DFT results

demicheleite-(Cl) (BiSCl) in Pnma, -0.5% biaxial strain in the (001) plane; LDA; hole eff. mass (directional harmonic avg.) 0.609 mₑ
TiPdNi<sub>2</sub>Si<sub>4</sub> in Pm, -3% biaxial strain in the (001) plane; r2SCAN; mean density of states in a window of roughly ±0.2 eV centred on E<sub>F</sub> 0.484 states/eV per atom
Ge<sub>2</sub>SiC in P-4m2, +1% biaxial strain in the (100) plane; LAK; V/N 17 Å³/atom
2H-WSSe in P63mc, -1% biaxial strain in the (0001) plane; PET-OMat-S+D3(BJ) (machine-learned potential); V/N 18 Å³/atom